the gas-phase reaction HfI4 + Si(O)(OSiH3)2 → Hf(OSiI(OSiH3)2)I3 (second reactant: a molecular model of a silanone, which is an Si=O; surface modeled: silica) was studied in ωB97X-D3(BJ), where its Hf-I distance (reacting bond in the first reactant) equals 2.64 Å, its Hf-I Mayer bond order (reacting bond in the first reactant) equals 1.26 and its Hirshfeld charge on the Hf in the first reactant equals 0.39 e.

gaseous HfI(NMe2)⁻ (doublet, anion of: (dimethylamido)iodohafnium) was studied in ωB97X-D3(BJ), where its Hf-I distance equals 2.787 Å, its Hf-N distance equals 2.063 Å and its I-Hf-N angle equals 156 degrees.